Computed values

We ran PBE0-D3(BJ)/SMD//B3LYP-D4 on the aqueous hydrolysis by water of the Sn-O bond in the tin silicate cluster model SnF3-OSi(OH)3 (extra explicit H2O: 3, medium: pure water, reaction: hydrolysis) (remark: this method missed its lab check; the metal has fewer neighbors than in many solids, so may react far more easily than its film; the metal may hold too few waters; ωB97M-V's barriers on metals are below measured ones; forms with a further bridge, which can be much lower, were left out) and found that its Gibbs energy of activation at 25 °C taken as the largest increase from the reactants or any preceding minimum is 72.5 kJ mol⁻¹ and its log10 of the pseudo-first-order Eyring rate constant per bond in s⁻¹ at 25 °C in pure water is 0.1.
We ran r²SCAN-D4/SMD//B3LYP-D4 on Si-O bond breaking by HF(aq) in SiO2 modeled as a Si(OH)3-OSi(OH)3 cluster (microsolvated by 2 extra waters, 1 mol/L etchant, associative route, not the most favorable path found) (remark: this method missed its lab check) and found that its Gibbs energy of activation at 25 °C taken as the largest increase from the reactants or any preceding minimum is 55.9 kJ mol⁻¹.
When HF-mediated scission, with H3O⁺ present, of the Ge-Ge σ bond in GeH(GeH3)(OH)-GeH3 in water (cluster model of germanium) (3 extra explicit H2O, [preassociated etchant] = 1 M, associative mechanism) is calculated with PBE0-D3(BJ)/SMD//B3LYP-D4 (remark: this method missed its lab check; ωB97M-V's barriers for Ge and SiGe are far above those from measured etch rates), the Gibbs energy of activation at 25 °C taken as the largest increase from the reactants or any preceding minimum is 144.3 kJ mol⁻¹ and the log10 of the Eyring rate constant per bond (s⁻¹) at 25 °C and 1 M preassociated etchant is -12.5.
When the hydrolytic cleavage of Si-O in SiF3-OH facilitated by H3PO4, in water (microsolvated by 3 extra waters, 1 mol/L etchant, associative route, not the most favorable path found) is calculated with LC-ωPBE-D3(BJ)/SMD//B3LYP-D4 (remark: this method missed its lab check; a structure keeps a stray imaginary mode), the Gibbs energy of activation at 25 °C taken as the largest increase from the reactants or any preceding minimum is 44.8 kJ mol⁻¹.
We ran ωB97M-V/C-PCM//B3LYP-D4 on Si–O bond cleavage in Si(OH)F2-OSiH3 (a cluster model of SiO2) by HF2⁻ in aqueous solution (microsolvated by 6 extra waters, 1 mol/L etchant, associative route) (remark: this method missed its lab check) and found that its Gibbs energy of activation at 25 °C taken as the largest increase from the reactants or any preceding minimum is 35.5 kJ mol⁻¹.
We ran PBE0-D3(BJ)/SMD//B3LYP-D4 on the aqueous cleavage of the Ge-Ge bond of Ge(OGeH3)(GeH3)2-GeH3 (a cluster model of germanium under its native oxide) by water (extra explicit H2O: 3, medium: pure water, mechanism: direct with no adduct, not the lowest path found) (remark: this method missed its lab check; ωB97M-V's barriers for Ge and SiGe are far above those from measured etch rates) and found that its Gibbs energy of activation at 25 °C taken as the largest increase from the reactants or any preceding minimum is 145.5 kJ mol⁻¹.
We ran ωB97M-V/SMD//B3LYP-D4 on the aqueous cleavage of the Ga-N bond of [Ga(OH)3-NH2]⁻ (a cluster model of GaN in an alkali) by F⁻ (plus 3 explicit H2O, etchant conc. 1 M, route beginning with attachment of the incoming group to the metal) (remark: this method missed its lab check; continuum solvation is poor at so high a charge; the metal has fewer neighbors than in many solids, so may react far more easily than its film; the metal may hold too few waters; ωB97M-V's barriers on metals are below measured ones) and found that its Gibbs energy of activation at 25 °C taken as the largest increase from the reactants or any preceding minimum is 39.8 kJ mol⁻¹ and its log10 k (Eyring, per bond, k in s⁻¹, 25 °C, 1 M etchant) is 5.8.
When aqueous H2O2 oxidation of Si–H in SiH2(SiH3)-H with HF present, a cluster model of Si (3 extra explicit water molecules, etchant 1 M with components pre-complexed, non-lowest alternative, concerted one-step oxidation) is calculated with LC-ωPBE-D3(BJ)/SMD//B3LYP-D4 (remark: this method missed its lab check), the Gibbs energy of activation at 25 °C taken as the largest increase from the reactants or any preceding minimum is 160.3 kJ mol⁻¹.
We ran r²SCAN-D4/SMD//B3LYP-D4 on Ge–O bond cleavage in Ge(OH)3-OH by HF with H3O⁺ in aqueous solution (3 extra explicit H2O, [preassociated etchant] = 1 M, associative mechanism) (remark: this method missed its lab check) and found that its Gibbs energy of activation at 25 °C taken as the largest increase from the reactants or any preceding minimum is 26.5 kJ mol⁻¹ and its log10 of the Eyring rate constant per bond (s⁻¹) at 25 °C and 1 M preassociated etchant is 8.1.
When B–O bond cleavage in B(OH)2-OSi(OH)3 (a borosilicate glass cluster model) by HF in aqueous solution (microsolvated by 6 extra waters, 1 mol/L etchant, associative route) is calculated with ωB97M-V/C-PCM//B3LYP-D4 (remark: this method missed its lab check), the Gibbs energy of activation at 25 °C taken as the largest increase from the reactants or any preceding minimum is 50.6 kJ mol⁻¹ and the log10 k (Eyring, per bond, k in s⁻¹, 25 °C, 1 M etchant) is 3.9.
We ran r²SCAN-D4/SMD//B3LYP-D4 on the aqueous cleavage of the Mo-O bond of MoO2(OH)-OMoO2OH (a cluster model of MoO3) by H3PO4 (4 further explicit waters, etchant at 1 mol/L, an alternative to the lowest path found, a path on which the metal first binds the new group) (remark: this method missed its lab check; the metal has fewer neighbors than in many solids, so may react far more easily than its film; the metal may hold too few waters; ωB97M-V's barriers on metals are below measured ones; forms with a further bridge, which can be much lower, were left out) and found that its Gibbs energy of activation at 25 °C taken as the largest increase from the reactants or any preceding minimum is 37.7 kJ mol⁻¹.
We ran r²SCAN-D4/SMD//B3LYP-D4 on the aqueous oxidation of the Si-H bond of Si(SiH3)(OH)2-H (a cluster model of silicon) by H2O2 with HCl (3 further explicit waters, etchant at 1 mol/L, its parts already together, multistep oxidation) (remark: this method missed its lab check) and found that its Gibbs energy of activation at 25 °C taken as the largest increase from the reactants or any preceding minimum is 63.2 kJ mol⁻¹ and its log10 of the Eyring rate constant per bond (s⁻¹) at 25 °C and 1 M preassociated etchant is 1.7.
When the aqueous oxidation of the Si-Si bond of SiH2(OH)-SiH2BH3⁻ (a cluster model of boron-doped silicon) by peracetic acid (3 further explicit waters, etchant at 1 mol/L, a second alternative to the lowest path found, one-step oxidation) is calculated with ωB97M-V/C-PCM//B3LYP-D4 (remark: this method missed its lab check), the Gibbs energy of activation at 25 °C taken as the largest increase from the reactants or any preceding minimum is 103.7 kJ mol⁻¹.
We ran r²SCAN-D4/SMD//B3LYP-D4 on the aqueous cleavage of the Si-C bond of Si(CH3)(OH)2-CH3 (a cluster model of a low-k organosilicate) by water (3 further explicit waters, in pure water, dissociative path) (remark: this method missed its lab check) and found that its Gibbs energy of activation at 25 °C taken as the largest increase from the reactants or any preceding minimum is 175.2 kJ mol⁻¹ and its log10 of the pseudo-first-order Eyring rate constant per bond in s⁻¹ at 25 °C in pure water is -17.9.
When the wet-etch step in which aqueous F⁻ breaks the Ge-O bond of Ge(OH)3-OSiH3 (cluster model for SiGe oxide) (microsolvated by 6 extra waters, 1 mol/L etchant, associative route) is calculated with PBE0-D3(BJ)/SMD//B3LYP-D4 (remark: this method missed its lab check), the Gibbs energy of activation at 25 °C taken as the largest increase from the reactants or any preceding minimum is 51.8 kJ mol⁻¹ and the log10 k (Eyring, per bond, k in s⁻¹, 25 °C, 1 M etchant) is 3.7.
When the aqueous cleavage of the Ta-O bond of TaO(OH)2-OTaO(OH)2 (a cluster model of Ta2O5) by F⁻ (1 further explicit water, etchant at 1 mol/L, a path on which the metal first binds the new group) is calculated with LC-ωPBE-D3(BJ)/SMD//B3LYP-D4 (remark: this method missed its lab check; the metal has fewer neighbors than in many solids, so may react far more easily than its film; the metal may hold too few waters; with so few waters the barrier may be far off; ωB97M-V's barriers on metals are below measured ones; forms with a further bridge, which can be much lower, were left out), the Gibbs energy of activation at 25 °C taken as the largest increase from the reactants or any preceding minimum is 48.1 kJ mol⁻¹ and the log10 k (Eyring, per bond, k in s⁻¹, 25 °C, 1 M etchant) is 4.4.
When the aqueous cleavage of the Hf-N bond of Hf(OH)3-NHHf(OH)3 (a cluster model of the oxidised surface of a nitride of Hf) by F⁻ (3 further explicit waters, etchant at 1 mol/L, a path on which the metal first binds the new group) is calculated with ωB97M-V/C-PCM//B3LYP-D4 (remark: this method missed its lab check; the metal has fewer neighbors than in many solids, so may react far more easily than its film; the metal may hold too few waters; ωB97M-V's barriers on metals are below measured ones; forms with a further bridge, which can be much lower, were left out), the Gibbs energy of activation at 25 °C taken as the largest increase from the reactants or any preceding minimum is 66.4 kJ mol⁻¹ and the log10 k (Eyring, per bond, k in s⁻¹, 25 °C, 1 M etchant) is 1.2.
We ran ωB97M-V/SMD//B3LYP-D4 on Si-O bond breaking by HF(aq) in SiO2 modeled as a Si(OH)2F-OSiH3 cluster (1 additional explicit water molecule(s), etchant 1 mol/L, associative pathway) (remark: this method missed its lab check) and found that its Gibbs energy of activation at 25 °C taken as the largest increase from the reactants or any preceding minimum is 57.4 kJ mol⁻¹, its log10 k (Eyring, per bond, k in s⁻¹, 25 °C, 1 M etchant) is 2.7 and its per-bond log_10(k_TST/L mol⁻¹ s⁻¹) at 25 °C in the dilute limit is 2.7.
We ran ωB97M-V/SMD//B3LYP-D4 on the breaking of the Ge-Si bond in a cluster model of SiGe, Ge(SiH3)(OH)F-SiH3, on reaction with F⁻ in the aqueous phase (microsolvated by 3 extra waters, 1 mol/L etchant, associative route) (remark: this method missed its lab check; B3LYP-D4 and ωB97M-V disagree, so the saddle may be misplaced; ωB97M-V's barriers for Ge and SiGe are far above those from measured etch rates) and found that its Gibbs energy of activation at 25 °C taken as the largest increase from the reactants or any preceding minimum is 126.8 kJ mol⁻¹, its log10 k (Eyring, per bond, k in s⁻¹, 25 °C, 1 M etchant) is -9.4 and its per-bond log_10(k_TST/L mol⁻¹ s⁻¹) at 25 °C in the dilute limit is -9.4.
When the aqueous cleavage of the Si-Ge bond of SiH2-Ge on an edge of a ten-atom cage cut from silicon and capped with H, as on a (100) face, with Si elsewhere (a cluster model of SiGe) by HF (microsolvated by 3 extra waters, 1 mol/L etchant, associative route, not the most favorable path found) is calculated with r²SCAN-D4/SMD//B3LYP-D4 (remark: this method missed its lab check; ωB97M-V's barriers for Ge and SiGe are far above those from measured etch rates), the Gibbs energy of activation at 25 °C taken as the largest increase from the reactants or any preceding minimum is 91.2 kJ mol⁻¹.
We ran LC-ωPBE-D3(BJ)/SMD//B3LYP-D4 on the Si–F bond-breaking reaction of Si(OH)3-F with water in the aqueous phase (microsolvated by 2 additional waters, in pure water, associative channel) (remark: this method missed its lab check) and found that its Gibbs energy of activation at 25 °C taken as the largest increase from the reactants or any preceding minimum is 78.7 kJ mol⁻¹ and its log10 of the pseudo-first-order Eyring rate constant per bond in s⁻¹ at 25 °C in pure water is -1.0.
We ran PBE0-D3(BJ)/SMD//B3LYP-D4 on Si-O bond breaking by HF(aq) in SiO2 modeled as a Si(OH)2F-OSi(OH)3 cluster (microsolvated by 2 extra waters, 1 mol/L etchant, associative route) (remark: this method missed its lab check) and found that its Gibbs energy of activation at 25 °C taken as the largest increase from the reactants or any preceding minimum is 42.0 kJ mol⁻¹ and its log10 k (Eyring, per bond, k in s⁻¹, 25 °C, 1 M etchant) is 5.4.
We ran PBE0-D3(BJ)/SMD//B3LYP-D4 on the aqueous oxidation of the Ge-Si bond of GeH3-SiH3 (a cluster model of SiGe) by ClO⁻ (3 further explicit waters, etchant at 1 mol/L, an alternative to the lowest path found, multistep oxidation) (remark: this method missed its lab check; the vibrations don't confirm a saddle; only the oxidant's O transfer was searched, and its Cl transfer may be much faster; ωB97M-V's barriers for Ge and SiGe are far above those from measured etch rates) and found that its Gibbs energy of activation at 25 °C taken as the largest increase from the reactants or any preceding minimum is 55.0 kJ mol⁻¹.
When the H3PO4-mediated scission of the Si–O bond of Si(CH2CH2CF3)(OH)2-OSiH3, a cluster model of a low-κ film or a silane monolayer, in water (microsolvated by 3 extra waters, 1 mol/L etchant, associative route, not the most favorable path found) is calculated with ωB97M-V/C-PCM//B3LYP-D4 (remark: this method missed its lab check), the Gibbs energy of activation at 25 °C taken as the largest increase from the reactants or any preceding minimum is 82.8 kJ mol⁻¹.